Calculations on a film of NaCl(110) on hexagonal GaN(11-20) with r2SCAN+rVV10 with HSE06 band edges yield a VBO (film relative to the substrate) of -2.62 eV and a CBO (film relative to the substrate) of 0.871 eV. With r2SCAN+rVV10 with HSE06 band edges, we obtain for a film of Gd2O3(110) on CuBSe2(101) (remark: 4f levels left out) a VBO (film relative to the substrate) of -2.55 eV and a CBO (film relative to the substrate) of 0.497 eV. With r2SCAN+rVV10 with HSE06 band edges, we obtain for a film of CdTe(110) on CdZnTe2(100) [zincblende (110)] a VBO (film relative to the substrate) of -0.0727 eV and a CBO (film relative to the substrate) of -0.311 eV. Calculations on Fm-3m NaF(100) on R3m MoS2(0001) with r2SCAN+rVV10 with HSE06 band edges yield a VBO (film relative to the substrate) of -2.72 eV and a CBO (film relative to the substrate) of 4.70 eV. Calculations on a film of ZnO(10-10) on MgGeN2(100), coincidence cell 2 with r2SCAN+rVV10 with HSE06 band edges yield a VBO (film relative to the substrate) of -0.503 eV and a CBO (film relative to the substrate) of -2.15 eV. With r2SCAN+rVV10 with HSE06 band edges, we obtain for a film of As2S3(010) on NbBO4(110) a VBO (film relative to the substrate) of 2.92 eV and a CBO (film relative to the substrate) of 1.32 eV. Calculations on a film of SrS(100) on CuInTe2(110) with r2SCAN+rVV10 with HSE06 band edges yield a VBO (film relative to the substrate) of -1.48 eV and a CBO (film relative to the substrate) of 1.10 eV. With r2SCAN+rVV10 with HSE06 band edges, we obtain for a film of tetragonal ZrO2(100) on rhombohedral InSe(0001), coincidence cell 2 a VBO (film relative to the substrate) of -1.12 eV and a CBO (film relative to the substrate) of 3.44 eV. With r2SCAN+rVV10 with HSE06 band edges, we obtain for I41/amd TiO2(112) on Fm-3m HgF2(100) a VBO (film relative to the substrate) of 0.637 eV and a CBO (film relative to the substrate) of 1.74 eV. With r2SCAN+rVV10 with HSE06 band edges, we obtain for a film of Zn2SnO4(101) [spinel (111)] on InGaN2(100) [wurtzite (11-20)] a VBO (film relative to the substrate) of -1.50 eV and a CBO (film relative to the substrate) of -0.280 eV. With r2SCAN+rVV10 with HSE06 band edges, we obtain for a film of CdTe(110) on InSb(110) a VBO (film relative to the substrate) of -0.737 eV and a CBO (film relative to the substrate) of 0.466 eV. In experiments on the interface of InSb with CdTe, the valence band offset is 0.87 eV (InSb's edge is the higher). With r2SCAN+rVV10 with HSE06 band edges, we obtain for a film of Ag2BaSnSe4(010) on CaMg2Sb2(10-11) a VBO (film relative to the substrate) of -0.980 eV and a CBO (film relative to the substrate) of -1.28 eV. With r2SCAN+rVV10 with HSE06 band edges, we obtain for a film of MgI2(0001) on Li2Se(111) a VBO (film relative to the substrate) of -2.12 eV and a CBO (film relative to the substrate) of -1.66 eV. With r2SCAN+rVV10 with HSE06 band edges, we obtain for I-42d AgAlTe2(110) on I-42d AgGaTe2(110) a VBO (film relative to the substrate) of -0.284 eV and a CBO (film relative to the substrate) of 0.619 eV. With r2SCAN+rVV10 with HSE06 band edges, we obtain for a film of BaF2(111) on Y3TaO7(110) a VBO (film relative to the substrate) of -2.72 eV and a CBO (film relative to the substrate) of 1.05 eV. Calculations on a film of SrCO3(001) on Sm2O2Se(01-11) with r2SCAN+rVV10 with HSE06 band edges (remark: 4f levels left out) yield a VBO (film relative to the substrate) of -2.37 eV and a CBO (film relative to the substrate) of 1.06 eV. With r2SCAN+rVV10 with HSE06 band edges, we obtain for a film of MgO(100) on TcP3(100) a VBO (film relative to the substrate) of -1.37 eV and a CBO (film relative to the substrate) of 4.37 eV. Calculations on P42/nmc ZrO2(100) on R-3c TeO3(11-20), fit 2 with r2SCAN+rVV10 with HSE06 band edges yield a VBO (film relative to the substrate) of 1.34 eV and a CBO (film relative to the substrate) of 3.89 eV. Calculations on a film of MgO(100) on Ba2PdF6(100), coincidence cell 2 with r2SCAN+rVV10 with HSE06 band edges yield a VBO (film relative to the substrate) of 1.50 eV and a CBO (film relative to the substrate) of 4.16 eV. Calculations on Fm-3m SrF2(110) on Fddd Sc2Te3(001) with r2SCAN+rVV10 with HSE06 band edges yield a VBO (film relative to the substrate) of -6.44 eV and a CBO (film relative to the substrate) of 2.30 eV. Calculations on a film of SrTe(100) on CaO(100), coincidence cell 2 with r2SCAN+rVV10 with HSE06 band edges yield a VBO (film relative to the substrate) of 1.50 eV and a CBO (film relative to the substrate) of -1.61 eV. With r2SCAN+rVV10 with HSE06 band edges, we obtain for a film of CaBr2(110) on SnSe(100) (Pnma) a VBO (film relative to the substrate) of -3.63 eV and a CBO (film relative to the substrate) of 1.27 eV. Calculations on a film of SrS(100) on Y3Al5O12(100) with r2SCAN+rVV10 with HSE06 band edges yield a VBO (film relative to the substrate) of 2.24 eV and a CBO (film relative to the substrate) of -0.590 eV. With r2SCAN+rVV10 with HSE06 band edges, we obtain for a film of trigonal La2O3(01-11) on hexagonal CdS(10-10) a VBO (film relative to the substrate) of -0.622 eV and a CBO (film relative to the substrate) of 2.46 eV. With r2SCAN+rVV10 with HSE06 band edges, we obtain for a film of LiF(100) on BaO2(001) a VBO (film relative to the substrate) of -3.81 eV and a CBO (film relative to the substrate) of 4.19 eV. Calculations on a film of NdGaO3(110) on TiO2(101) (P4_2/mnm) with r2SCAN+rVV10 with HSE06 band edges (remark: 4f levels left out) yield a VBO (film relative to the substrate) of -0.713 eV and a CBO (film relative to the substrate) of 1.59 eV. Calculations on a film of CuBr(100) on AgCuS(010) with r2SCAN+rVV10 with HSE06 band edges yield a VBO (film relative to the substrate) of -0.282 eV and a CBO (film relative to the substrate) of 0.777 eV. With r2SCAN+rVV10 with HSE06 band edges, we obtain for F-43m ZnTe(110) on R-3m RbHoSe2(0001), fit 2 (remark: 4f levels left out) a VBO (film relative to the substrate) of -2.13 eV and a CBO (film relative to the substrate) of -2.66 eV. With r2SCAN+rVV10 with HSE06 band edges, we obtain for a film of NaBr(100) on Si(100) a VBO (film relative to the substrate) of -2.92 eV and a CBO (film relative to the substrate) of 1.30 eV. Calculations on Pnma SrSnO3(010) on P4mm PbTiO3(100) with r2SCAN+rVV10 with HSE06 band edges yield a VBO (film relative to the substrate) of -1.33 eV and a CBO (film relative to the substrate) of -0.612 eV. With r2SCAN+rVV10 with HSE06 band edges, we obtain for a film of BeO(10-10) on InP(100) a VBO (film relative to the substrate) of -3.51 eV and a CBO (film relative to the substrate) of 4.70 eV. Calculations on P63mc GaN(10-10) on P41212 SiO2(001) with r2SCAN+rVV10 with HSE06 band edges yield a VBO (film relative to the substrate) of 1.65 eV and a CBO (film relative to the substrate) of -2.71 eV. Experiment gives the interface of GaN with SiO2 a valence band offset of 2 eV (GaN's edge is the higher, plasma oxidation of Si, XPS) and a conduction band offset of 3.6 eV (SiO2's edge is the higher, MBE film, in situ XPS/UPS).